Simulation summary

amorphous SiO2/largely crystalline HfO2 with an oxide layer of 50% Ca and 50% Ce, at 10.9×10¹⁴ cations/cm² | DFT-r2SCAN (remark: a learned potential made the glass; this method failed its lab check) | threshold shift: -0.842 V | added thickness: 3.756 Å | energy per cation from its crystalline oxide: -0.046 eV
film of NiAs(10-10) on Ba3MgNb2O9(11-20) | r2SCAN+rVV10 | shortest distance across: 1.87 Å | interface dipole: 1.68 eV
AuI(001) grown on BaSe3(100) | r2SCAN+rVV10 with HSE06 band edges | valence offset (film less substrate): 0.46 eV | conduction offset (film less substrate): 0.71 eV
TiCoSb(110) grown on Cu2CdSiTe4(001) | r2SCAN+rVV10 with HSE06 band edges | valence offset (film less substrate): -0.21 eV | conduction offset (film less substrate): 0.05 eV
a-Hf0.6La0.4O1.31N0.33/GaN gate stack | r2SCAN with hybrid band edges (remark: a learned potential made the glass; this method failed a lab check: barrier for electrons) | electron barrier: 1.459 eV
NbAl3 on AlAs(001) | r2SCAN with HSE06 band edges (remark: this method failed its lab check) | electron barrier: 0.36 eV | hole barrier: 1.63 eV
film of Rb2PtC2(10-10) on CdZnTe2(100) [zincblende (110)] | r2SCAN+rVV10 | work of separation: 0.21 J/m² | shortest distance across: 3.62 Å | interface dipole: -1.64 eV
IrSi on top of GaAs(001) | r2SCAN with HSE06 band edges (remark: this method failed a lab check: a barrier's change between two contacts on one III–V crystal; this method failed a lab check: a barrier's change between two nitrides or other such compounds on Si or Ge) | electron barrier: 0.69 eV | hole barrier: 0.53 eV
B4C(010) grown on MgCN2(11-20) | r2SCAN+rVV10 with HSE06 band edges | valence offset (film less substrate): 1.37 eV | conduction offset (film less substrate): 0.13 eV
film of LaOF(100) on Nb(110) | r2SCAN+rVV10 (remark: an idealized interface; this method failed its lab check) | inverse interface capacitance with relaxed ions: -0.7 m²/F | added equivalent oxide thickness with relaxed ions: -0.2 Å
film of TiGa3(001) on TiSi(110) | r2SCAN+rVV10 | work of separation: 2.60 J/m² | shortest distance across: 2.42 Å | contact potential: 0.26 eV
Ba2ZnSb2(110) grown on RbSmO2(10-14) | r2SCAN+rVV10 with HSE06 band edges (remark: 4f levels left out) | valence offset (film less substrate): 2.79 eV | conduction offset (film less substrate): -1.48 eV
GdB6 on top of H-terminated diamond(110) | r2SCAN with HSE06 band edges (remark: this method failed its lab check; 4f levels left out) | electron barrier: 4.28 eV | hole barrier: 1.02 eV
a-HfSiO4 with a crystalline W3TiC4 metal gate | r2SCAN with HSE06 band edges (remark: a learned potential made the glass; doubtful) | hole barrier: 4.174 eV
a-La0.6Zr0.4O1.7/AlGaAs2 gate stack | dielectric-dependent PBE0 (remark: a learned potential made the glass; this method failed its lab check) | calculated insulator gap: 5.548 eV
NiAl(110)/ScN(001) (rock salt structure) | r2SCAN+rVV10 (remark: this method failed its lab check) | work of separation: 1.44 J/m² | work of adhesion (at most twice the metal's surface energy): 1.44 J/m² | contact angle: 106 degrees